Simulation summary

Nb3WNi4Ge4 [Pm] by r²SCAN → mean separation ⟨d⟩ between niobium and its 16 closest neighbors 2.944 angstrom, mean separation ⟨d⟩ between tungsten and its 16 closest neighbors 2.932 angstrom
NbW3Ni4Ge4 [Pm] by r²SCAN → mean separation ⟨d⟩ between niobium and its 16 closest neighbors 2.931 angstrom, mean separation ⟨d⟩ between tungsten and its 16 closest neighbors 2.919 angstrom